First-principles data

Crystal; Symmetry; Case; Method; Remark; Result
adsorbed Al(Me-amd)I2 on CoAl(110) with Al/Co termination; -; Me-amd: N,N'-dimethylacetamidinate; RPBE//rev-vdW-DF2; "the same calculation in rev-vdW-DF2 missed its lab check; an adsorbate has partly split"; "adsorption energy (negative values indicate binding) -1.73 eV; formation energy (reference states: Al(s), CH4(g), NH3(g), HI(g), H2(g)) 0.48 eV"
clean TiN(100) slab; -; "surface Ti atom (bonded to 5 N, and to S of the adsorbate; 0.1 Å below the adsorbate-free surface's top heavy atom) beside intact adsorbed H2S, θ = 0.86 nm⁻²"; r2SCAN on r2SCAN+rVV10 geometries; -; "Q_Bader of Ti (ground state) 1.81 e; Bader charge on Ti in the core-hole state, including the charge of the hole 1.44 e"
model ruthenium native oxide, disordered RuO2 on Ru(0001), OH density 3.8 per nm²; -; reaction pyridine → C5H4N* + H* (by C-H scission), surface cell area 1.57 nm², p = 10 Pa; transition-state theory on optB88-vdW//r2SCAN+rVV10; "r2SCAN+rVV10 missed its lab check on sticking probabilities; includes a rearrangement of the surface; its electronic state is in doubt; one patch of a glass that a learned potential made; with estimated vibrations"; log k (base 10, k in s⁻¹) for the surface reaction from the adsorbed state at 250 °C -1.2
gas-phase reaction Ru2Cl4(CO)6 → Ru2Cl4(CO)5 + CO; -; -; rev-vdW-DF2//PBE0-D3(BJ); the same calculation in ωB97M-V missed its lab check; 298 K enthalpy of reaction 62.8 kJ/mol
monoclinic zirconium dioxide; -; vacancy-mediated C diffusion on the O sublattice, path: the lowest for long-range travel along one line, charge 0; r2SCAN meta-GGA; "a rival form or path lies close; not checked against measurements"; "activation energy for migration under hydrostatic strain, volume change -1.5% 2.843 eV; activation energy for migration under hydrostatic strain, volume change +1.5% 2.373 eV; activation energy for migration under +2% biaxial strain in the (001) plane 2.633 eV; migration barrier E_m, uniaxially stressed along [100] to -1% strain 2.819 eV; migration barrier E_m, uniaxially stressed along [100] to +1% strain 2.399 eV"
beta-silicon nitride; #176; O_{i}, net magnetization 1 μB (q = -1), 0 μB (q = -2); r2SCAN meta-GGA; one charge is never the lowest (negative U); "configuration coordinate displacement ΔQ for the -1/-2 transition 6.63 amu^½ Å; ΔR_max between charge states -1 and -2 0.84 Å"
thermal ALD of PtSi on Si-terminated PtSi(011) (axes b < a < c) from Pt(CH3)2(cod), then SiH3N(CH3)2; -; doses: 10 Pa for 2 s then 100 Pa for 10 s, with 5 s purges, cod: 1,5-cyclooctadiene; a mean-field microkinetic model on rev-vdW-DF2 (worse than guessing on published processes); "this model missed its lab check; growth from the precursor alone may be false; the model has no sink for the precursor's carbon, so any that stays limits growth; saturation is unsure, as dense layers rebuild the surface; no growth of PtSi, with solid SiC favoured; that may be false, as this functional puts deposition too far uphill; not yet steady"; "net growth per cycle (GPC) of Pt at 100 °C 0.00 atoms/nm²; net growth per cycle (GPC) of Si at 100 °C 0.00 atoms/nm²"
missing Si atom near the interface of SiO2 on the polar faces of 4H-SiC; -; 3.2 Å into 4H-SiC from interface 1 (Si face, (0001), 4H-SiC/SiO2), site bonded to 4 C; r2SCAN meta-GGA; "one site in one model; the defect moves or rebonds away from this site; the same calculation in HSE06 missed its lab check"; "U_eff (q = +1) 0.82 eV; U_eff (q = 0) -0.77 eV; U_eff (q = -1) 0.89 eV"
gas-phase reaction YCp2(OSiMe3) → YCp2 + OSiMe3; -; -; a collision-limit estimate on ωB97M(2)//PBE0-D3(BJ); not checked against measurements; "upper-bound log10 k(p→∞) at 200 °C, with k in s⁻¹ -42.2; upper-bound log10 k(p→∞) at 300 °C, with k in s⁻¹ -31.4; upper-bound log10 k(p→∞) at 400 °C, with k in s⁻¹ -23.8"
amorphous InGaZnO4 generated with a cooling rate of 3 K/ps; -; "Ga atom (with a share of the trapped electrons; neighbours O at 1.86, 1.89 and 2.14 Å; nearest metal Zn at 2.49 Å; 1.63 Å from the defect) at an O vacancy (charge 0; the missing O was bonded to 1 In, 1 Ga and 2 Zn; nearest metals Ga at 1.6 Å, Zn at 1.9 Å, Zn at 2.5 Å, In at 2.5 Å and Ga at 3.5 Å)"; r2SCAN meta-GGA; "such values missed their lab check; a learned potential made the glass"; "⁷¹Ga quadrupolar coupling constant C_Q 26.5 MHz; electric-field-gradient (EFG) asymmetry η 0.47"
Al(C2H5)3 adsorbed on Al-terminated θ-CuAl2(001) precovered with 1.1 dmap per nm²; -; 1.83 nm² cell, dmap: 1-dimethylamino-2-propoxide; optB88-vdW//rev-vdW-DF2; "the same calculation in rev-vdW-DF2 missed its lab check on clean surfaces; it may split as it lands"; adsorption energy (negative values indicate binding) -1.51 eV
bare (111)-oriented copper surface; -; "N atom (in C6H18N3Ti; bonded to 2 C and Ti; one of 3 alike) of the adsorbed product of the step Ti(NMe2)4 → Ti(NMe2)3* + NMe2*, θ = 1.14 nm⁻²"; PBEsol ΔSCF on r2SCAN+rVV10 geometries; "its lab check passed, but had no case like this; the product may have lower forms"; binding energy of the N 1s photoemission line (zero at the Fermi level, calibrated using one measured line) 398.20 eV
α-cristobalite SiO2(101) with 4.9 single silanols per nm²; -; "C atom (in C4H13MoN2; bonded to 3 H and N; 2.5 Å above the adsorbate-free surface's top heavy atom; one of 2 alike) of the adsorbed product of the step O-Mo(NMe2)3* → O-MoH(NMe2)2* + MeN=CH2 (earlier: Mo(NMe2)4 binds at O-H and loses NMe2 as HNMe2), coverage 0.61 per nm²"; r2SCAN+rVV10; "not fully relaxed in its magnetic state; the product may have lower forms"; "length of the shortest carbon–hydrogen bond 1.09 Å; longest C–H bond length 1.10 Å; d(C–N) 1.46 Å"
gas-phase reaction SiH3(NHEt) → SiH2 + EtNH2; -; -; transition-state theory on CCSD(T)//PBE0-D3(BJ); not checked against measurements; "log10 of the high-pressure-limit unimolecular rate constant k∞ in s⁻¹ at 200 °C -19.1; log10 of the high-pressure-limit unimolecular rate constant k∞ in s⁻¹ at 300 °C -13.4; log10 of the high-pressure-limit unimolecular rate constant k∞ in s⁻¹ at 400 °C -9.5"
Mo (110), bare; -; "reaction [C4H9S]* + Mo(PhEt)2 → [C4H9S]Mo(PhEt)* + PhEt (Mo(PhEt)2 = bis(ethylbenzene)molybdenum) at a full inhibitor layer of butanethiol (bound by BuSH → C4H9S* + ½ H2; 5.9 per nm²), less one molecule per cell,, in-plane cell area 1.54 nm²"; rev-vdW-DF2//r2SCAN+rVV10; "not checked against measurements; a structure isn't fully relaxed; from a constrained structure, not a true saddle; its electronic state is in doubt"; E_TS − E(separated reactants) 5.16 eV
non-polar orthorhombic (Pbcn) HfO2 with uncompensated vacancies on 4.69% of the O sites; -; stress-free, Hf32O61 cell; r2SCAN+rVV10; -; volume per cation site 35.91 Å³
Al(iPr)3 adsorbed on hydroxylated α-Al2O3(0001), with 15.3 bridging OH per nm²; -; coverage 0.73 per nm², intact; r2SCAN+rVV10; -; "shortest interfacial Al-O bond, adsorbate Al to substrate O 1.96 Å; largest change in Al-C bond length on adsorption 0.065 Å; largest C-C bond length change upon adsorption 0.010 Å"
Mo in place of one W atom 3.1 Å below the Si-terminated tetragonal WSi2(112) surface; -; -; BEEF-vdW on rescaled rev-vdW-DF2 geometries; the same calculation in rev-vdW-DF2 missed its lab check on pure metals; "E_f(Mo_W) with respect to solid Mo and W -0.50 eV; E_seg (vs. equivalent site 5.1 Å deep, negative when this site is preferred) -0.01 eV"
gas-phase formation of the bare Sr⁺ ion via e⁻ + Sr(O2CH) → Sr⁺ + O2CH + 2e⁻; -; -; ωB97M-V//ωB97X-D3(BJ); not checked against measurements; thermodynamic threshold (T = 0 K) 10.42 eV
a free-standing (001) film of 6 cation layers cut from polar orthorhombic (Pca21) HfO2; -; polar axis c, in-plane lattice relaxed, with areas as cut, with 1 × (OH⁻ added on the positive face and H⁺ added on the negative face) per 26 Å² cell; PBEsol on r2SCAN+rVV10 geometries; "not checked against measurements; rough, as the bare film leaves this phase"; reaction energy ΔE per +/− charge pair deposited on the surfaces of the adsorbate-free slab, with H2O as reactant (negative if downhill) -0.233 eV
the gas-phase protolysis MoF6 + CH3OH → Mo(CH3O)F5 + HF; -; -; transition-state theory with Eckart tunneling on PW6B95-D3(BJ)//ωB97X-D3(BJ); the same calculation in ωB97M-V missed its lab check on rates; "log10 rate constant (cm3 molecule-1 s-1, 100 °C, high-P limit) -20.2; log10 rate constant (cm3 molecule-1 s-1, 200 °C, high-P limit) -19.0; log10 rate constant (cm3 molecule-1 s-1, 300 °C, high-P limit) -18.1; log10 rate constant (cm3 molecule-1 s-1, 400 °C, high-P limit) -17.5"
ZrCoP; #62; r2SCAN-optimized geometry with lattice parameters b < a < c; HSE06 hybrid DFT; its Fermi surface is small, so slight doping could change this greatly; areal ballistic conductance for transport normal to the (111) plane 0.0554 ×10¹⁵ S/m²
borophosphosilicate glass with a 3:2:14 molar ratio of boron to phosphorus to silicon (model composition Si28B6P4O75); -; one NO molecule, most favorable site in one cell, center to nearest glass atom 3 Å before insertion, shortest contact after insertion 2.86 Å for O–O; r2SCAN+rVV10; "not checked against measurements; the glass is a bond-switching model; the search can miss sites where the gas takes an electron or reacts"; "gas insertion energy E_ins (w.r.t. the free gas, negative for binding) -0.42 eV; ZPE correction to E_sol 0.04 eV"
Zr–Te pair (neutral atoms, isolated); -; lowest-lying state found, central collision (b = 0), energy in the centre-of-mass frame; scalar-relativistic CCSD(T); not checked against measurements; "minimum approach distance at an energy of 1 eV 1.990 Å; minimum approach distance at an energy of 3 eV 1.924 Å; minimum approach distance at an energy of 10 eV 1.774 Å; minimum approach distance at an energy of 30 eV 1.552 Å; minimum approach distance at an energy of 100 eV 1.242 Å; minimum approach distance at an energy of 300 eV 0.959 Å"
dicobalt hexacarbonyl tert-butylacetylene adsorbed on 4H-SiC(0001), with one OH on each top Si atom; -; undissociated, 0.56 molecules/nm²; r2SCAN+rVV10; an idealized termination; "surface distortion energy 0.05 eV; adsorbate strain energy (distortion/interaction analysis) 0.01 eV; interaction energy between the distorted adsorbate and distorted surface -0.91 eV; E_c^nl contribution to E_ads -0.64 eV"
C-type yttria; -; vacancy-mediated B diffusion on the Y sublattice, path: the lowest for long-range travel, charge -3; HSE06 hybrid DFT; not checked against measurements; migration energy barrier 2.52 eV
CHCHC adsorbed on Ni(111); -; -; rev-vdW-DF2; this method missed its lab check; ΔE_form (ref. CH4(g) and H2(g)) 3.59 eV
Ni–In pair (neutral atoms, isolated); -; unrestricted formalism, lowest electronic state obtained; scalar-relativistic LDA; unlike r2SCAN's; "number of spin-up minus spin-down electrons with the atoms 0.35 Å apart 1; number of spin-up minus spin-down electrons with the atoms 0.45 Å apart 1; number of spin-up minus spin-down electrons with the atoms 0.5 Å apart 1; number of spin-up minus spin-down electrons with the atoms 1.1 Å apart 1"
gaseous Sb(SiMe3)2⁺; -; singlet, cation of: bis(trimethylsilyl)antimony; ωB97X-D3(BJ); a ground state's spin is unsure; "charge on the Sb atom from Hirshfeld population analysis (HPA) 0.30 e; least positive Hirshfeld charge on one trimethylsilyl ligand 0.26 e; most positive Hirshfeld charge on one trimethylsilyl ligand 0.44 e"
NiAl (nickel monoaluminide); #221; interstitial S (S_{i}) diffusion; r2SCAN+rVV10 on rescaled r2SCAN geometries; "not checked against measurements; the small cell strains the saddle, raising its energy"; "3D migration energy barrier E_m without zero-point correction 0.42 eV; E_m for 3D diffusion (incl. r2SCAN ZPE) 0.40 eV"
CHCHCHC adsorbed on Ru(0001); -; -; RPBE//rev-vdW-DF2; the same calculation in rev-vdW-DF2 missed its lab check; ΔE_form (ref. CH4(g) and H2(g)) 4.56 eV
the second intermediate in the aqueous cleavage of the Ge-Si bond of Ge(OSiH3)2(SiH3)-SiH3 (a cluster model of SiGe under its native oxide) by OH⁻; -; "3 further explicit waters, etchant at 1 mol/L, associative path; at this point: with the bond broken and a new group on the center"; ωB97M-V/SMD//B3LYP-D4; -; "IAO partial charge of the central Ge 1.30 e; IAO partial charge of the leaving silicon atom -0.27 e"